Simulation summary

MgCdSeTe (Cc, No. 9), neutral Cd vacancy (VCd), 32-atom cell, chemical potentials of the pure elements by MS-B86bl (remark: doubtful: it includes the strain energy of another functional's geometry) => E_f 2.66 eV
CdZnS2 (P3m1), neutral Cd vacancy (site 2 of 3), 36-atom cell, from the pure elements by SevenNet-l3i5 (machine-learned potential) => E_f 3.20 eV
ScAl2 (Cmmm, No. 65), neutral Al vacancy (VAl), in the aluminum-rich limit, using a cell of 72 atoms by PET-OMat-S (machine-learned potential) => E_f 1.57 eV
CoAl3 (P63/mmc, No. 194), neutral Co vacancy (VCo), in the aluminum-rich limit, using a cell of 32 atoms by PET-OMAD-S (machine-learned potential) => E_f 1.32 eV
Au5Cu3Sn8 (P3m1, No. 156), neutral N interstitial defect (N_i), 48-atom cell, chemical potentials of the pure elements by PET-OMat-S (machine-learned potential) => E_f 1.85 eV
GaAl7As4Sb4 (R3), neutral Ga-on-As antisite (next to 3 Al and 1 Ga), 32-atom cell, from the pure elements by SevenNet-0 (machine-learned potential) => E_f 0.98 eV
La8SbP3Te4 (R-3m, No. 166), neutral Sb on the Te site (SbTe) (site 2 of 2), 32-atom cell, chemical potentials of the pure elements by mBEEF (remark: doubtful: it includes the strain energy of another functional's geometry) => E_f 0.96 eV
Ti3InN2 (P63/mmc, No. 194), neutral Ti on the In site (TiIn), 48-atom cell, chemical potentials of the pure elements by r2SCAN => E_f 0.21 eV
Cd3Zn5Te8 (R3m, No. 160), neutral Cd on the Zn site (CdZn) (site 5 of 5), 48-atom cell, chemical potentials of the pure elements by PET-OMat-S+D3(BJ) (machine-learned potential) => E_f 0.04 eV
NbMn2 (P63/mmc, No. 194), neutral Nb vacancy (VNb), in the niobium-rich limit, using a cell of 36 atoms by HSE06 (remark: doubtful: it includes the strain energy of another functional's geometry) => E_f 2.30 eV
NbW2MoS8 (Pmm2), neutral W vacancy (site 1 of 2), 24-atom cell, from the pure elements by optB88-vdW (remark: doubtful: it includes the strain energy of another functional's geometry) => E_f 6.06 eV
MgTiCu4 (P4/mmm, No. 123), neutral Ti vacancy (VTi), 24-atom cell, chemical potentials of the pure elements by PBEsol => E_f 2.17 eV